Simulation summary

Formula & Space group & Theory & Result \\
\hline
Co5Cr3O16 & Cm & r2SCAN+U & total magnetic moment per atom 0.12 μB/atom \\
C9H9N5O3 & Cc & r2SCAN+rVV10 & B/G ratio 4.33; longitudinal sound velocity 3.78 km/s; shear-wave speed c_s 1.59 km/s; v_m 1.80 km/s; θ_Debye 251 K; minimal lattice thermal conductivity (k_min) 0.85 W/m-K \\
Sc3WC3 & Cmcm & DFT (r2SCAN) & principal component of the electric field gradient at the tungsten site -67.2 ×10²¹ V/m²; η_Q(W) 0.74 \\
ScZr3Ni2 & Pmc21 & DFT (r2SCAN) & unscreened plasma frequency 2.41 eV; Fermi velocity v_F (rms) 2.39 ×10⁵ m/s; ρ_0λ product 21.7 ×10⁻¹⁶ Ω m²; smallest principal plasma frequency 1.94 eV; largest intraband plasma frequency 3.06 eV; best-axis ρλ 14.6 ×10⁻¹⁶ Ω m² \\
NaAg2InBr6 & R3 & r2SCAN+rVV10 & first-neighbor distance r(In–Br) 2.69 angstrom; first-neighbor distance r(Ag–Br) 2.77 angstrom; first-neighbor distance r(Na–Br) 2.87 angstrom \\
Na2Ca3US6 & C2/m & DFT (r2SCAN) & principal component of the electric field gradient at the sodium site 0.107 ×10²¹ V/m²; η_Q(Na) 0.16; unsigned quadrupole coupling constant (QCC) of Na 0.270 MHz; max. NQR freq. (Na) 0.136 MHz \\
Cs2PdCl2F4 & I4/mmm & DFT (r2SCAN) & electron effective mass m* 0.95 m0 \\
NaBa3Ir2O9 & P63/mmc & DFT (r2SCAN) & electron effective mass for density of states calculations 12 m0; 300 K effective density of conduction-band states N_C 1e+21 cm^-3; energy separation to the next conduction band of the same spin 0.00 eV; effective mass of holes 4.2 m0; density of states effective mass of holes 4.7 m0; effective valence band density of states (300 K) 2.6e+20 cm^-3 \\
Mn2Al3Si & Fd-3m & DFT (r2SCAN) & maximum local spin magnetic moment μ_spin within a sphere 2.50 μB; energy of the lowest competing magnetic order relative to the lowest altermagnetic order -25 meV per magnetic atom \\
C8H18N2O4 & P-1 & hybrid DFT (HSE06) & calculated min. direct gap 6.91 eV; calculated E_g (with SOC) 6.78 eV \\
NiIr2InB & P4/mmm & DFT (r2SCAN) & ratio of absorption cross-section to particle volume for a small sphere suspended in water at wavelengths of 400 to 700 nm 16 μm²/μm³; ratio of absorption cross-section to particle volume for a small sphere suspended in water at wavelengths of 700 to 1350 nm 5.0 μm²/μm³ \\
NaCaRh4Ge4 & P4/mmm & DFT (r2SCAN) & interband ε_2 at 3 eV 9.3; interband ε_2 at 5 eV 5.7 \\
C12H10Br2O3 & P-1 & r2SCAN+rVV10 & mean Bader atomic volume of carbon 8.2 Å³; mean Bader atomic volume of hydrogen 6.3 Å³; mean Bader atomic volume of oxygen 15.1 Å³; mean Bader atomic volume of bromine 36.6 Å³ \\
FeTi2O2(PO4)2 & P21/c & r2SCAN+U shifted to the HSE06 gap & refractive index at 589 nm for light polarized at 41° to a 1.94; refractive index for 589 nm light polarised parallel to the b-axis 1.97; refractive index (589 nm, 12° from c) 2.16 \\
VFeCoIr & Pmmm & DFT (r2SCAN) & perceptual lightness L* 86; CIE 1976 a* coordinate -1; CIELAB yellow-blue coordinate b* 1; chroma C* 1 \\
Y6Sb2As3Te & C2/m & r2SCAN+rVV10 & interband ε_2 at 0.5 eV 0.75; interband ε_2 at 0.75 eV 0.39; interband ε_2 at 1 eV 0.85; interband ε_2 at 1.25 eV 3.9; interband ε_2 at 1.5 eV 7.5; interband ε_2 at 2 eV 9.1 \\